First-principles data

We ran PBEsol on HSE06 geometries on interstitial Os in Si (charge -1, spin 1/2, about D2d symmetry, nucleus: Si with 4 Si at 2.35 to 2.36 Å, 5.95 Å from the atom with the most spin, mean of 4 alike) and found that its atomic spin population (Voronoi partitioning) is 0.001 electrons.
When a Cu dopant on a Si site in 4H-SiC (4H polytype, charge -2, spin 1/2, on the hexagonal site of Si, about Cs symmetry, nucleus: Si with 4 C at 1.81 to 1.91 Å, 3.08 Å from the atom with the most spin, mean of 2 alike) is calculated with HSE06, the atomic spin population (Voronoi partitioning) is 0.004 electrons, the integrated s spin density inside the atomic PAW sphere is 0.001 electrons and the net p-electron spin within the atom's projector augmented-wave sphere is 0.002 electrons.
When an In dopant on a Hf site complexed with a vacant O site in monoclinic HfO2 (charge -2, spin 1/2, on the O site with 3 Hf at a mean 2.08 Å, about C1 symmetry, nucleus: Hf with 6 O at 2.10 to 2.24 Å, with the most spin) is calculated with PBEsol on HSE06 geometries, the atomic spin population (Voronoi partitioning) is 0.306 electrons.
We ran DD-PBE0 on HSE06 geometries on a Si interstitial in α-quartz SiO2 [P3_221] (charge +3, spin 1/2, about C1 symmetry, nucleus: Si with 3 O at 1.58 to 1.78 Å and 1 Si at 2.61 Å, part of the defect and with the most spin) (remark: this charge is never the stable one) and found that its atomic spin population (Voronoi partitioning) is 0.639 electrons.